Simulation summary

With DFT-r2SCAN, we obtain for an N vacancy near the interface of SiO2 on Si3N4 (at a depth of 6.2 Å in amorphous Si3N4 from interface 2, 3-fold coordinated by Si) (remark: one site in one model; the same calculation in HSE06 missed its lab check) a 0/-1 trap level above the valence band edge of amorphous Si3N4 of 2.19 eV and a -1/-3 trap level above the valence band edge of amorphous Si3N4 of 2.54 eV.